In6 Ni3 Pb1 in Pmmn
functional: r2SCAN meta-GGA
formation energy: -0.1 eV/atom

Ga1 Ir3 Np2 in P63/mmc
functional: r2SCAN meta-GGA
formation energy: -0.8 eV/atom

orthorhombic lutetium tungstate
functional: r2SCAN meta-GGA
formation energy: -2.8 eV/atom

ordered In0.5Ga0.5Se0.5S0.5 in P-3m1
functional: vdW-DF3-opt2
formation energy: -0.5 eV/atom

B1 Ga7 Gd8 O24 in P-1
functional: r2SCAN meta-GGA
formation energy: -2.9 eV/atom

O6 Sb2 W1 in P-1
functional: r2SCAN meta-GGA
formation energy: -1.8 eV/atom

Be1 Ir2 Tb2 in C2/c
functional: r2SCAN meta-GGA
formation energy: -0.8 eV/atom

Al1 Rh1 Tm1 in Pnma
functional: r2SCAN meta-GGA
formation energy: -1.0 eV/atom

Al1 C1 Zr3 in Cmcm
functional: r2SCAN meta-GGA
formation energy: -0.7 eV/atom

Lu2 Mo1 O6 in C2/c
functional: r2SCAN meta-GGA
formation energy: -3.2 eV/atom

VCr2C2 in Cmcm, no spin
functional: r2SCAN+rVV10
formation energy: -0.2 eV/atom

CaGeF6 in R-3
functional: r2SCAN meta-GGA
formation energy: -3.3 eV/atom

Cu7PdP8N16 in I-4
functional: B3LYP
formation energy: -0.1 eV/atom

Cu1 In2 P1 Se2 in I-4m2
functional: r2SCANh
formation energy: -0.5 eV/atom

Ca16 N1 O48 Sc1 Sn14 in P-1, no spin
functional: r2SCANh
formation energy: -2.4 eV/atom

Ag1 Cd1 Cu1 Se4 Sn1 in I-4
functional: r2SCAN+rVV10
formation energy: -0.4 eV/atom